DFT results

Q: What does harmonic transition-state theory on r2SCAN+rVV10//rev-vdW-DF2 give for cyclo[CH₂CH₂CH₂CHCH]* + * → cyclo[CH₂CH₂CHCHCH]* + H* over Mo(321) (remark: the same calculation in rev-vdW-DF2 missed its lab check on barriers)?
A: The log10 of the forward rate constant in s⁻¹ (200 °C) is 11.8, the log10 of the forward rate constant in s⁻¹ (300 °C) is 11.9, the log10 of the forward rate constant in s⁻¹ (400 °C) is 11.9, the log10 of the backward rate constant in s⁻¹ (300 °C, per site at unit coverages) is 4.7 and the log10 of the reaction probability per collision from the gas (300 °C) is 0.0.

Task: estimate the a collision-limit estimate on ωB97M(2)//PBE0-D3(BJ) result for the gas-phase reaction BH2(iBu) → BH2 + iBu (remark: not checked against measurements).
Answer: log10 of an upper bound on the high-pressure rate constant in s⁻¹ (200 °C) -29.4, log10 of an upper bound on the high-pressure rate constant in s⁻¹ (300 °C) -21.0 and log10 of an upper bound on the high-pressure rate constant in s⁻¹ (400 °C) -15.1

Q: What does transition-state theory on optB88-vdW//r2SCAN+rVV10 give for the reaction PH3 → PH2* + H* (opening one of the surface's Si-O bonds) on dried a-SiO₂ substrate with strained Si exposed at the surface and free OH at 1.4 groups/nm² (1.45 nm² cell, gas at 10 Pa) (remark: r2SCAN+rVV10 missed its lab check on sticking probabilities; one patch of a glass that a learned potential made; the product can fall back, so it assumes a further step that takes 1 s; the slab has a lower form; with estimated vibrations)?
A: The log10 of the net rate per site in s⁻¹, ignoring competing reactions (150 °C) is -5.0, the log10 of the net rate per site in s⁻¹, ignoring competing reactions (250 °C) is -5.1, the log10 of the net rate per site in s⁻¹, ignoring competing reactions (350 °C) is -6.0 and the log10 of the net rate per site in s⁻¹, ignoring competing reactions (450 °C) is -6.7.

Task: estimate the B3LYP-D4/C-PCM result for the wet chemical oxidation of the Ga-As bond in GaAs (cluster model GaCl₂(H₂O)-AsH₂) by aqueous Br₂ (3 further explicit waters, etchant at 1 mol/L, multistep oxidation) (remark: this method missed its lab check; the metal has fewer neighbors than in many solids, so may react far more easily than its film; the metal may hold too few waters; ωB97M-V's barriers on metals are below measured ones).
Answer: Gibbs energy rise at 25 °C (between the two points that set ωB97M-V's barrier) 101.7 kJ/mol

Q: What does LAK + Landauer transport give for the asymmetric (-1 0 -2)/(-3 0 -1) grain boundary of C54 TiSi₂ with 38° misorientation (with a the shortest axis and c the longest) (remark: the same calculation in r2SCAN missed its lab check on pure metals' clean boundaries; a form of nearly equal energy has another resistance)?
A: The specific resistance is 2.10 fΩ m², the mean electron reflection probability (incident from the (-1 0 -2) grain) is 55.1 %, the mean electron reflection probability (incident from the (-3 0 -1) grain) is 59.1 % and the Landauer conductance per area is 0.2716 ×10¹⁵ S/m².

Q: What does r2SCAN + spin-orbit coupling give for orthorhombic CaAuSn in Imm2 (r2SCAN structure, axes a < b < c)?
A: The product ρλ of resistivity and mean free path (constant mean free path, along a) is 34.0 ×10⁻¹⁶ Ω m², the product ρλ of resistivity and mean free path (constant mean free path, along b) is 18.7 ×10⁻¹⁶ Ω m², the product ρλ of resistivity and mean free path (constant mean free path, along c) is 39.0 ×10⁻¹⁶ Ω m² and the product ρλ of resistivity and mean free path (constant mean free path, from the conductivity's mean over directions) is 27.6 ×10⁻¹⁶ Ω m².

Q: What does rev-vdW-DF2//r2SCAN+rVV10 give for the reaction H* + H* → H2(g) (recombinative desorption) at neighbouring atoms of two dimers in one row (Ge-H and Ge-H) on H-covered Ge(001)-2×1, with one Sb atom as the first atom's partner in its dimer (no H on Sb, 2.56 nm² cell) (remark: r2SCAN+rVV10 missed its lab check on barriers)?
A: The activation barrier is 1.34 eV and the reverse barrier (from the adsorbed products) is 0.28 eV.

Task: estimate the RPBE//rev-vdW-DF2 result for IrCl₃* + Zn* -> IrCl₂* + ZnCl* on Ir (111) (remark: the saddle is only one stage's, and another may be higher; DFT didn't follow the whole path).
Answer: activation barrier from the separately adsorbed reactants 0.12 eV